Computed values

Calculations on a metal-ferroelectric-metal stack of (001)-oriented P4mm BaTiO3 and Pt(001) electrodes at zero bias (13 cation planes thick, ending in BaO, fcc Pt strained to fit the film, abrupt single-domain model, planes counted from the interface that the polarization points away from) with r2SCAN+rVV10 (remark: not checked against measurements) yield a DOS(E_F) of cation plane 7 of 7.9e-07 per eV per cation, a DOS(E_F) of cation plane 8 of 3.8e-05 per eV per cation, a DOS(E_F) of cation plane 9 of 1.5e-06 per eV per cation, a DOS(E_F) of cation plane 10 of 0.00039 per eV per cation, a DOS(E_F) of cation plane 11 of 0.00013 per eV per cation and a DOS(E_F) of cation plane 12 of 0.0065 per eV per cation.

With r²SCAN, we obtain for an ordered alloy with O on 1 of 16 Si sites in Si (Fd-3m) (neutral Si15O cell of symmetry Imm2, in shear on (111) along [11-2], other stresses relaxed) (remark: the cell distorts with no load, and only one orientation of that was followed) a volume strain ε_V under 1.4% applied shear strain of 0.0 %, a volume strain ε_V under 3.5% applied shear strain of 0.0 %, a volume strain ε_V under 7% applied shear strain of 0.0 %, a volume strain ε_V under 10.5% applied shear strain of -0.2 %, a volume strain ε_V under 14% applied shear strain of -0.5 % and a volume strain ε_V under 17.5% applied shear strain of -0.8 %.

With PBEsol on HSE06 geometries, we obtain for a vacancy of O in bixbyite In2O3 (Ia-3) (charge +1, spin 1/2, about C1 symmetry, nucleus: In with 5 O at 2.11 to 2.16 Å, 4.06 Å from the atom with the most spin) (remark: probably depends on the cell's size; the isotropic part lacks core polarization) an indium-115 isotropic HFC constant of 492 MHz and an anisotropic ¹¹⁵In hyperfine interaction constant b (A∥ = a + 2b) of 7.34 MHz.

With rev-vdW-DF2, we obtain for Al(Me-amd)(CH3)2 adsorbed on Al-terminated RuAl(100) (Me-amd: N,N'-dimethylacetamidinate) a ZPE change on adsorption of 0.02 eV, a net Bader charge of the adsorbate of -1.91 e, an adsorption-induced work function change at a coverage of one adsorbate per 1.07 nm² of -0.16 eV and a highest unscaled harmonic adsorbate frequency ω_max of 3043 cm^-1.

With harmonic transition-state theory on RPBE//rev-vdW-DF2, we obtain for the reaction C2* → 2 C* on Rh(211) a log10 of the forward rate constant in s⁻¹ at 200 °C of -1.4, a log10 of the forward rate constant in s⁻¹ at 300 °C of 1.2, a log10 of the forward rate constant in s⁻¹ at 400 °C of 3.0 and a lg(k_rev/s⁻¹) at 300 °C, site-normalised, unit coverages of -3.4.

With transition-state theory on HSE06-D3(BJ)//r2SCAN+rVV10, we obtain for the reaction O-H* + SiMe2(nOct)(NMe2) → O-SiMe2(nOct)* + HNMe2 (SiMe2(nOct)(NMe2) = (dimethylamino)dimethyl(octyl)silane) on amorphous SiO2 with 4.1 OH per nm² (2.90 nm² cell, gas at 10 Pa) (remark: r2SCAN+rVV10 missed its lab check on sticking probabilities; a lower path may exist; crowded by its periodic images; no saddle was found; one patch of a glass that a learned potential made; the slab has a lower form) a log₁₀ of the net reaction rate per surface site (s⁻¹) at 150 °C, side reactions ignored of 1.6, a log₁₀ of the net reaction rate per surface site (s⁻¹) at 250 °C, side reactions ignored of 1.4, a log₁₀ of the net reaction rate per surface site (s⁻¹) at 350 °C, side reactions ignored of 0.6 and a log₁₀ of the net reaction rate per surface site (s⁻¹) at 450 °C, side reactions ignored of 0.1.

Calculations on an O atom (bonded to 1 In and 2 Ga at 1.84 to 2.11 Å) in reduced-density amorphous InGaZnO4 (ρ = 5.53 g cm⁻³) (sample 8, generated by quenching, no defect introduced) with r²SCAN (remark: such values missed their lab check; a learned potential made the glass) yield a NQCC C_Q for ¹⁷O of 5.33 MHz and a quadrupole asymmetry parameter η of 0.19.

With r2SCAN+rVV10 on rescaled rev-vdW-DF2 geometries, we obtain for C substituting for one Co atom at a depth of 0.9 Å in Co/Si-terminated CoSi(100) (C displaced from the lattice site after relaxation) (remark: the same calculation in rev-vdW-DF2 missed its lab check on pure metals; the slab may have a lower magnetic state; reference state: run without spin, though it may be magnetic) a segregation energy relative to the equivalent site 4.3 Å below the surface (negative if this site is favored) of -1.71 eV.

With PBEsol, we obtain for In-substituted wurtzite AlN (25% of all cation sites) with neighboring c-plane cation layers filled one by one (Al36In12N48 cell at its equilibrium lattice parameters) a static relative permittivity ε_r normal to c at constant strain of 9.56 and an ε_33^S (static) of 10.52.

With optB88-vdW//r2SCAN+rVV10, we obtain for the reaction C6H11O* + H2 → C6H12O + H* at a full inhibitor layer of 3-hexyne (bound by hexyne + H* → C6H11*; 2.5 per nm²) on amorphous HfO2 with 6.7 OH per nm² (1.19 nm² cell) (remark: r2SCAN+rVV10 missed its lab check on layers' densities and losses; a lower path may exist; one patch of a glass that a learned potential made; the reference surface relaxed to a lower form) a transition-state energy relative to the separated reactants of 1.48 eV.

With PBEsol on r2SCAN+rVV10 geometries, we obtain for a shorted Al0.75Sc0.25N thin-film capacitor (wurtzite structure, (0001) orientation) with TiB2(0001) electrodes terminated by titanium (8-cation-layer monodomain film, minority cations ordered in zigzag chains, sharp interfaces, AlB2-structure TiB2 electrodes strained to the film lattice) (remark: not checked against measurements; the electrode is strained by up to 6.8%) an out-of-plane electric field in the film (negative when opposite to the polarization) of 2.2 MV/cm.

Calculations on a surface Ga atom (bonded to 3 O, and to N of the adsorbate; 0.1 Å below the adsorbate-free surface's top heavy atom) beside the adsorbed product of the step SiMe3(NMe2) → SiMe3* + NMe2* on pristine β-Ga2O3(010) (0.73 nm⁻² coverage) with r2SCAN+rVV10 (remark: the surface is metastable, as it has a lower form; the product may have lower forms) yield a Ga-O bond length (min) of 1.78 angstrom, a distance from Ga to its farthest bonded O neighbor of 1.88 angstrom and a gallium–nitrogen bond distance to the adsorbate of 2.03 angstrom.

Calculations on aluminum on the gallium site with added fluorine near the interface of a-Al2O3 on a-InGaZnO4 (6.3 Å deep in a-InGaZnO4, measured from interface 1) with HSE06 (remark: one site in one model; not checked against measurements) yield a ΔE_pass relative to F2 molecules, E_F at mid-gap of a-InGaZnO4 (negative = exothermic) of -1.05 eV and a ΔE of the reaction defect + HF → passivated defect + 1/2 H2 at E_F = midgap of amorphous InGaZnO4 (ΔE < 0 exothermic) of 1.86 eV.

With r2SCAN+rVV10, we obtain for Nb_Mo defect in a free-standing 2H-MoSe2 monolayer (remark: a lower bound, as the guest's own compounds aren't counted; not checked against measurements) a formation energy at q = 0 under molybdenum-rich conditions with body-centered cubic niobium as the Nb source of -0.48 eV and a formation energy at q = 0 under selenium-rich conditions with body-centered cubic niobium as the Nb source of -2.53 eV.

Calculations on a cubic ZrO2 (111) slab model (space group P-43m, 5 cation layers, no substrate) (1 HF adsorbed on each surface per 45 Å² cell) with r2SCAN+rVV10 (remark: not checked against measurements; the film left that phase as it relaxed, and what it became depends on the search; the bare film was held to its symmetry) yield an E_ads per HF on the clean slab (negative if exothermic) of -2.444 eV.

Calculations on Ca and Zr co-doped wurtzite GaN (12.5% and 12.5% of cation sites, respectively) (no applied stress, one SQS realization with cell contents Ga36Ca6Zr6N48) with r2SCAN+rVV10 (remark: this method missed its lab check) yield a high-frequency relative permittivity ε_∞ perpendicular to c of 5.85 and an ε_∞ parallel to c of 6.01.

Calculations on one N2 molecule in organosilicate glass (SiCOH) with one methyl group to each Si (modelled as Si22C22O33H66) (at one cell's lowest site, centred 2.16 Å from the nearest atom of the undisturbed glass, closest contact N to H 2.58 Å) with r2SCAN+rVV10 (remark: not checked against measurements; the glass is a bond-switching model) yield an incorporation energy E_inc (free-gas reference, negative means bound) of -0.17 eV and a change in zero-point energy on dissolution of 0.03 eV.

Calculations on the gas-phase dissociative ionization e⁻ + Mo(iPrCp)H → MoH + iPrCp⁺ (rearranged) + 2 e⁻ with r2SCAN-D4//ωB97X-D3(BJ) (remark: not checked against measurements; a ground state's spin is unsure) yield a reaction threshold energy from thermochemistry at 0 K of 9.81 eV.

With RPBE//r2SCAN+rVV10, we obtain for the reaction C3H9Si* + H2 → C3H10Si + H* at a full inhibitor layer of chlorotrimethylsilane (bound by SiMe3Cl → SiC3H9* + Cl*; 2.0 per nm²) on clean Mo(110) surface (1.54 nm² supercell) (remark: r2SCAN+rVV10 missed its lab check on layers' densities and losses; a barrierless path may exist; the products lie above the transition state; the saddle covers only an earlier part of the step) an energy barrier with respect to the adsorbed state of 0.29 eV and a transition-state energy relative to the separated reactants of 0.40 eV.

With r2SCAN molecular dynamics, we obtain for the recoil ejection of F from the surface of (100)-oriented TiN with 16.8 × 10¹⁴ fluorine atoms/cm² added to its bare surface (PKA: outermost F with 1 F–Ti bond to the surface, direction: outward normal, cell: 0.71 nm², temperature: 0 K) (remark: not checked against measurements) an estimated asymptotic outward kinetic energy of F for an initial recoil energy of 8.108 eV of 2.30 eV.

With r2SCAN+rVV10, we obtain for an unsupported (100) slab of rutile TiO2 (space group P42/mnm) containing 6 cation layers (2×2 cell, with 3 × (O replaced by 2 F) on each face per 54 Å² cell) (remark: not checked against measurements) a ⟨d(F–cation)⟩ for surface F bound to 1 cation of 1.75 angstrom, a mean Bader charge on surface fluorine atoms coordinated to 1 cation of -0.58 e, a ⟨d_M–F⟩ for surface μ_2-F of 1.98 angstrom, a mean Bader charge q_B of μ_2-F at the surface of -0.71 e, a ⟨d_M–O⟩ for surface μ_2-O of 1.80 angstrom and a mean Bader charge q_B of μ_2-O at the surface of -1.00 e.

Calculations on the 8-formula-unit anatase TiO2 cell containing 2 P_Ti and 2 N_O (lowest-energy config. found, stress σ = 0, s.g. P21, ideal anatase axes a ≤ b) with LDA (remark: not checked against measurements) yield a unit-cell edge length a of 3.689 angstrom, a lattice constant b of 3.689 angstrom, a lattice parameter c of 9.786 angstrom, a volume per formula unit of 33.11 Å3 and a largest deviation of α, β or γ from 90° of 4.1 deg.

Calculations on SiGe (F-43m) at a substitutional B doping level of 3.7×10²⁰ cm⁻³ (Si-site dopant fraction x = 1.56%) (chemically ordered alloy, periodic neutral impurities, r2SCAN lattice of the undoped host, spin-orbit coupling neglected) with r²SCAN (remark: the same calculation in HSE06 missed its lab check) yield a calculated change in E_g on adding as many holes to the undoped host in jellium of 0.008 eV, an optical effective mass for the same hole doping modelled by a uniform neutralising background instead of dopants of 0.299 m0 and an unscreened Drude plasma frequency of the pure host with equivalent jellium-compensated hole doping of 1.30 eV.

With HSE06, we obtain for N migration by the vacancy mechanism in rutile GeO2 (P42/mnm) (path: the lowest for long-range travel, on O's site, paired with a vacancy of O, charge +1) (remark: a rival form or path lies close; not checked against measurements) a migration volume (positive if pressure raises the barrier) of 0.1 Å3, a slope of migration energy vs. tensile biaxial strain in the (001) plane of 41 meV/%, a min. dE_m/dε over orientations (uniaxial stress ∥ [100], tensile ε > 0) of -43 meV/% and a max. dE_m/dε over orientations (uniaxial stress ∥ [100], tensile ε > 0) of 66 meV/%.